{"formula": "ScInGaAlO6", "sg": "R3", "case": "neutral In-on-Ga antisite, 40-atom cell", "xc": "PBEsol", "mean outward shift of the defect site's first shell of neighbours [Å]": 0.113, "largest shift of a host atom [Å]": 0.167}
{"formula": "In₂GaSb₃", "sg": "P3m1", "case": "neutral vacant In site (Va_In) (site 1 of 2), calculated in a cell of 24 atoms", "xc": "r2SCAN", "mean outward shift of the defect site's first shell of neighbours [Å]": -0.324, "largest shift of a host atom [Å]": 0.355}
{"formula": "KLaTi₂O₆", "sg": "Cm", "case": "neutral vacant Ti site (Va_Ti) (site 1 of 2), calculated in a cell of 30 atoms", "xc": "PBE", "mean outward shift of the defect site's first shell of neighbours [Å]": 0.146, "largest shift of a host atom [Å]": 0.386}
{"formula": "TaRu₃", "sg": "Pm3̄m", "case": "neutral vacant Ta site (Va_Ta), calculated in a cell of 32 atoms", "xc": "r2SCAN", "mean outward shift of the defect site's first shell of neighbours [Å]": -0.105, "largest shift of a host atom [Å]": 0.105}
{"formula": "Ta₂NbN₃", "sg": "P6̄", "case": "neutral Ta antisite on the Nb site (Ta_Nb), calculated in a cell of 36 atoms", "xc": "PBE", "mean outward shift of the defect site's first shell of neighbours [Å]": -0.011, "largest shift of a host atom [Å]": 0.011}
{"formula": "SrGa₂H₂", "sg": "P3̄m1", "case": "neutral vacant Ga site (Va_Ga), calculated in a cell of 30 atoms", "xc": "PBE", "mean outward shift of the defect site's first shell of neighbours [Å]": 0.445, "largest shift of a host atom [Å]": 0.445}
{"formula": "ordered Ge₀.₁Si₀.₉", "sg": "Cm", "case": "neutral vacant Si site (Va_Si) (site 8 of 9), calculated in a cell of 30 atoms", "xc": "PBE", "mean outward shift of the defect site's first shell of neighbours [Å]": -0.194, "largest shift of a host atom [Å]": 0.291}
{"formula": "GeC", "sg": "Imm2", "case": "neutral vacant Ge site (Va_Ge) (site 2 of 3), calculated in a cell of 30 atoms", "xc": "r2SCAN", "mean outward shift of the defect site's first shell of neighbours [Å]": 0.258, "largest shift of a host atom [Å]": 0.262}
{"formula": "HfNbS₄", "sg": "P3̄m1", "case": "neutral vacant S site (Va_S) (next to 3 Hf), calculated in a cell of 24 atoms", "xc": "PBE+D3(BJ)", "mean outward shift of the defect site's first shell of neighbours [Å]": 0.009, "largest shift of a host atom [Å]": 0.027}
{"formula": "NiCr2O4", "sg": "Fd-3m", "case": "neutral Cr-on-Ni antisite, 28-atom cell", "xc": "r2SCAN", "mean outward shift of the defect site's first shell of neighbours [Å]": 0.016, "largest shift of a host atom [Å]": 0.042}
{"formula": "zinc-blende AlAs", "sg": "F-43m", "case": "neutral As-on-Al antisite, 32-atom cell", "xc": "PBE", "mean outward shift of the defect site's first shell of neighbours [Å]": 0.141, "largest shift of a host atom [Å]": 0.141}
{"formula": "TiMoN₂", "sg": "P6̄m2", "case": "neutral vacant Mo site (Va_Mo), calculated in a cell of 36 atoms", "xc": "PBE", "mean outward shift of the defect site's first shell of neighbours [Å]": 0.132, "largest shift of a host atom [Å]": 0.252}
{"formula": "A15 Nb3Sn", "sg": "Pm-3n", "case": "neutral Sn vacancy, 32-atom cell", "xc": "PBE", "mean outward shift of the defect site's first shell of neighbours [Å]": -0.038, "largest shift of a host atom [Å]": 0.040}
{"formula": "Bi2O2Se", "sg": "I4/mmm", "case": "neutral Se vacancy, 25-atom cell", "xc": "PBEsol", "mean outward shift of the defect site's first shell of neighbours [Å]": 0.011, "largest shift of a host atom [Å]": 0.036}
{"formula": "HfZrTiN₃", "sg": "Imm2", "case": "neutral vacant Zr site (Va_Zr), calculated in a cell of 30 atoms", "xc": "PBEsol", "mean outward shift of the defect site's first shell of neighbours [Å]": 0.055, "largest shift of a host atom [Å]": 0.131}
{"formula": "ordered Si₀.₂₅Ge₀.₇₅S₂", "sg": "C2", "case": "neutral vacant S site (Va_S) (site 3 of 4), calculated in a cell of 24 atoms", "xc": "PBE", "mean outward shift of the defect site's first shell of neighbours [Å]": -0.325, "largest shift of a host atom [Å]": 0.638}
{"formula": "Ti₃AlN₄", "sg": "P4̄3m", "case": "neutral Ti antisite on the Al site (Ti_Al), calculated in a cell of 32 atoms", "xc": "r2SCAN", "mean outward shift of the defect site's first shell of neighbours [Å]": 0.120, "largest shift of a host atom [Å]": 0.120}
{"formula": "InGa₂AlSb₄", "sg": "Pmm2", "case": "neutral vacant Al site (Va_Al), calculated in a cell of 32 atoms", "xc": "PBEsol", "mean outward shift of the defect site's first shell of neighbours [Å]": -0.370, "largest shift of a host atom [Å]": 0.417}
{"formula": "MgInAlO₄", "sg": "Imma", "case": "neutral Al antisite on the In site (Al_In), calculated in a cell of 28 atoms", "xc": "r2SCAN", "mean outward shift of the defect site's first shell of neighbours [Å]": -0.189, "largest shift of a host atom [Å]": 0.203}
{"formula": "GeCr₂SiTe₆", "sg": "R3", "case": "neutral vacant Cr site (Va_Cr) (site 1 of 2), calculated in a cell of 30 atoms", "xc": "rVV10", "mean outward shift of the defect site's first shell of neighbours [Å]": 0.098, "largest shift of a host atom [Å]": 0.156}
{"formula": "SnMoS₄", "sg": "P6̄m2", "case": "neutral S antisite on the Sn site (S_Sn), (0001)-oriented, in-plane biaxial strain of +2.4%, supercell size 24 atoms", "xc": "rev-vdW-DF2", "mean outward shift of the defect site's first shell of neighbours [Å]": -0.047, "largest shift of a host atom [Å]": 0.051}
{"formula": "ScIn₂GaN₄", "sg": "P3m1", "case": "neutral Ga antisite on the Sc site (Ga_Sc), calculated in a cell of 32 atoms", "xc": "PBEsol", "mean outward shift of the defect site's first shell of neighbours [Å]": -0.090, "largest shift of a host atom [Å]": 0.093}
{"formula": "ζ′-Au₅Sn", "case": "neutral Sn antisite on the Au site (Sn_Au) (next to 9 Au and 3 Sn), calculated in a cell of 24 atoms", "xc": "r2SCAN", "mean outward shift of the defect site's first shell of neighbours [Å]": 0.037, "largest shift of a host atom [Å]": 0.171}
{"formula": "SnWO₄", "sg": "I4₁md", "case": "neutral vacant Sn site (Va_Sn), calculated in a cell of 24 atoms", "xc": "r2SCAN", "mean outward shift of the defect site's first shell of neighbours [Å]": 0.125, "largest shift of a host atom [Å]": 0.220}